Crystal  Symmetry  System  Functional  Remark  Defect formation enthalpy ΔHf [eV]
Ru3CuAl6  Amm2  neutral Al-on-Ru antisite (next to 9 Al, 4 Cu and 1 Ru), 30-atom cell, from the pure elements  vdW-DF3-opt2  doubtful: it includes the strain energy of another functional's geometry  1.6
In2Ga4PAs5  Cm  neutral As vacancy (site 5 of 5), 36-atom cell, from the pure elements  r2SCAN+D3(BJ)-ATM  -  3.1
monoclinic WMo2Ge3Si3  Cm  neutral molybdenum vacancy (next to 6 Ge and 4 Si), relative to the pure elements, supercell of 27 atoms  HSE06  doubtful: it includes the strain energy of another functional's geometry  3.3
tetragonal LaMnSiN  P4/nmm  neutral boron interstitial, relative to the pure elements, supercell of 32 atoms  WC  doubtful: it includes the strain energy of another functional's geometry  -0.2
rhombohedral In6PAs5  R3  neutral antisite arsenic on the indium sublattice (site 4 of 4), relative to the pure elements, supercell of 48 atoms  PBEsol  -  1.5
monoclinic CaNi4Au8  C2/m  neutral antisite calcium on the nickel sublattice, relative to the pure elements, supercell of 26 atoms  MACE-MPA-0 (machine-learned potential)  -  -0.3
tetragonal CrRh2Co  I4/mmm  neutral antisite rhodium on the chromium sublattice, relative to the pure elements, supercell of 32 atoms  PBEsol  doubtful  0.2
rhombohedral ZnIn2SnO6  R3  neutral tin self-interstitial, relative to the pure elements, supercell of 40 atoms  PBEsol  -  5.3
rhombohedral GeSb2Se4  R3m  neutral antimony vacancy (site 2 of 2), relative to the pure elements, supercell of 28 atoms  vdW-DF-C09  doubtful: it includes the strain energy of another functional's geometry  1.1
SnGe7Se7Te  Pmm2  neutral Se vacancy (site 3 of 5), 32-atom cell, from the pure elements  HSE06  doubtful: it includes the strain energy of another functional's geometry  2.2
VCr3  P4/mmm  neutral Cr vacancy (next to 8 Cr), 32-atom cell, Cr-rich  rVV10  doubtful: it includes the strain energy of another functional's geometry  3.6
tetragonal Pd5Au2Cu  I4/mmm  neutral antisite palladium on the gold sublattice, relative to the pure elements, supercell of 32 atoms  HSE06  doubtful: it includes the strain energy of another functional's geometry  0.3
monoclinic In2Ga3AsSb4  Cm  neutral gallium vacancy (site 3 of 3), relative to the pure elements, supercell of 30 atoms  r²SCAN  doubtful  2.4
hexagonal SrNb6Sn6  P6/mmm  neutral niobium vacancy, relative to the pure elements, supercell of 26 atoms  r2SCAN-L  doubtful: it includes the strain energy of another functional's geometry  2.0
tetragonal Nb2Ru3In  P4/mmm  neutral antisite ruthenium on the indium sublattice, relative to the pure elements, supercell of 24 atoms  PET-OMAD-S (machine-learned potential)  -  1.9
monoclinic MgZnO2  Cm  neutral magnesium vacancy (site 1 of 3), relative to the pure elements, supercell of 36 atoms  PBEsol  -  8.4
tetragonal La2Pd3AgP4  P-4m2  neutral palladium vacancy (4-fold site), relative to the pure elements, supercell of 40 atoms  PET-OMAD-S (machine-learned potential)  -  1.3
monoclinic Al2Si2O7  P21/c  neutral oxygen vacancy (site 3 of 4), relative to the pure elements, supercell of 44 atoms  r²SCAN  -  5.6
monoclinic HfTi3Ge2Si6  C2  neutral germanium vacancy (10-fold site), relative to the pure elements, supercell of 36 atoms  HSE06  doubtful: it includes the strain energy of another functional's geometry  2.2
tetragonal Ba3Nb2S7  I4/mmm  neutral sulfur self-interstitial, relative to the pure elements, supercell of 24 atoms  MS-B86bl  doubtful: it includes the strain energy of another functional's geometry  1.0
YGaGe  P3m1  neutral Y vacancy, 24-atom cell, from the pure elements  PET-OMat-S (machine-learned potential)  -  2.8
Ti10CuSb5  C2  neutral Ti vacancy (6-fold site), 32-atom cell, from the pure elements  optPBE-vdW  doubtful: it includes the strain energy of another functional's geometry  1.3
In4GaAlP6  P3m1  neutral In vacancy (site 1 of 4), 48-atom cell, from the pure elements  r²SCAN  doubtful  4.4
monoclinic Sn2Pt2S7Te  Cm  neutral sulfur vacancy (site 1 of 5), relative to the pure elements, supercell of 24 atoms  HSE06  doubtful: it includes the strain energy of another functional's geometry  1.4
tetragonal TiAu12Ag3  P4/mmm  neutral antisite titanium on the silver sublattice (site 1 of 2), relative to the pure elements, supercell of 32 atoms  r²SCAN  -  -0.5
CaCu2Zn2  I4/mmm  neutral Cu interstitial, 25-atom cell, from the pure elements  PET-OMAD-S (machine-learned potential)  -  0.8
Yb3Cu4Si4  C2/m  neutral Yb-on-Cu antisite, 33-atom cell, from the pure elements  SevenNet-0 (machine-learned potential)  -  1.1
monoclinic Cu2Bi5O12  C2/m  neutral oxygen vacancy (next to 2 Bi and 2 Cu), relative to the pure elements, supercell of 38 atoms  r²SCAN  -  0.5
Sr4Bi2Sb  I-42d  neutral Sr interstitial, 28-atom cell, from the pure elements  r2SCAN+SOC  doubtful: it includes the strain energy of another functional's geometry  0.7
orthorhombic Ga8P6AsSb  Amm2  neutral phosphorus vacancy (site 3 of 3), relative to the pure elements, supercell of 32 atoms  PET-OMat-S (machine-learned potential)  -  3.0
trigonal TaNb4VC3  P3m1  neutral antisite tantalum on the vanadium sublattice, relative to the pure elements, supercell of 36 atoms  optB88-vdW  doubtful: it includes the strain energy of another functional's geometry  -0.3
MgScCrS4  Imma  neutral Cr-on-Mg antisite, 28-atom cell, from the pure elements  LAK  doubtful: it includes the strain energy of another functional's geometry  1.9